| Formula | Method | Remark | Reaction energy at infinite separation of the adsorbed species [eV] |
|---|---|---|---|
| CH3CH(CH3)NCCHN* → CH3C(CH3)NCCHN* + H* on Co/Si-terminated CoSi(100) | RPBE//rev-vdW-DF2 | not checked against measurements | 0.68 |